DFT results

optB88-vdW//rev-vdW-DF2 gives CH2C(O)CCO adsorbed on Ir(211) with an O precoverage of 3.7 nm⁻² (1.09 nm² cell) (remark: the same calculation in rev-vdW-DF2 missed its lab check on clean surfaces) a formation energy E_f with respect to gaseous CH4, H2O and H2 of 5.45 eV and a ΔE_ads relative to the clean surface (positive = weaker adsorption) of 0.98 eV.

r2SCAN ΔSCF gives a Ta atom (bonded to 6 O at 1.87 to 2.18 Å; bonded to the added O; 3.2 Å into the amorphous Ta2O5 from the electrode's outer plane) at interstitial O (1.8 Å into the amorphous Ta2O5 from the electrode's outer plane) in a stack of amorphous Ta2O5 film with TiN(001) top and bottom electrodes and 5.2 × 10¹⁴ cm⁻² of extra oxygen (remark: atoms' shifts narrowly missed their lab check; one small model of the interface; includes a wider rearrangement of the stack; a final state screened by an electron from the metal, up to 1 eV under the poorly screened one; the oxide's binding energies are probably too high) a Ta 4f binding energy relative to gas-phase TaF5 (solid referenced to the Fermi level, gas to the vacuum level) of -10.17 eV.

BEEF-vdW on rev-vdW-DF2 geometries gives an ordered monolayer of the carboxylic acid C3H6O2 (R-COOH → RCOO* + ½ H2, R = ethyl) on adsorbate-free Pt(111) surface (remark: not checked against measurements; a small difference, which magnifies errors) a ΔE_rxn per additional molecule for a coverage change from 3.75 to 4.28 nm⁻² (exothermic if negative) of -0.1 eV and a ΔE_rxn per additional molecule for a coverage change from 4.28 to 5.00 nm⁻² (exothermic if negative) of 0.2 eV.

r2SCAN predicts that Al on Hf's site next to Al on Hf's site in monoclinic HfO2 [P21/c] (net spin 1 μB at charge -1 and 0 μB at charge -2, in a metastable form at charge -2) (remark: one charge is never the lowest (negative U); the host also self-traps holes; such energies were too low in their lab check) has an E_opt (vertical), hole photoionization to the valence band from charge -1 of 2.23 eV.

rev-vdW-DF2 on r2SCAN+rVV10 geometries gives the reaction Si-CH3 + H2S → Si-SH + CH4 of one molecule with one Si-CH3 bond in OSG network (SiCOH) of composition Si30C10O55H30 with a third as many CH3 groups as silicon atoms (at one 1.84 Å bond picked for a low product, with the attacked Si bonded to 3 O and 1 C, and the leaving C to 3 H and 1 Si at angles of 110°, 111° and 112° to the bond) (remark: the same calculation in r2SCAN+rVV10 missed its lab check on reaction energies; the glass is a bond-switching model) a ΔEr (free gas + empty glass → reacted glass + free gaseous byproduct, < 0 if favorable) of -0.64 eV.

r2SCAN gives a Be dopant on a B site in B2Zr [P6/mmm] (remark: not checked against measurements; may not be converged with the cell's size) a solution energy of Be relative to bulk Be and bulk B of 0.85 eV.

HSE06 on r2SCAN geometries gives an O atom (bonded to 2 In and 2 Zn; 2.88 Å from the defect) at an O vacancy (charge 0; the missing O was bonded to 4 Zn; nearest metals Zn at 1.6 Å, Zn at 1.7 Å, Zn at 1.8 Å, Zn at 2.4 Å and Zn at 3.4 Å) in amorphous indium-zinc oxide (1:2 In:Zn) (remark: such values missed their lab check; a learned potential made the glass) a C_Q(¹⁷O) of 2.31 MHz.

HSE06-D3(BJ)//r2SCAN+rVV10 with a ωB97M-V cluster correction gives the etch step (*Ge)SiH(OH)2 + HF(g) → *GeH + SiHF(OH)2(g) (HF breaking the last Si-Ge back bond) on H-terminated Ge(111) (one H per surface Ge atom) (1.25 nm² cell) (remark: not checked against measurements) an E_ads = E(surface + reactant) − E(surface) − E(reactant) of -0.43 eV, a reaction energy from separated reactants to separated products of -1.21 eV, a final-state energy relative to the separated reactants (products still adsorbed) of -1.42 eV and an energy required to desorb the volatile reaction product of 0.21 eV.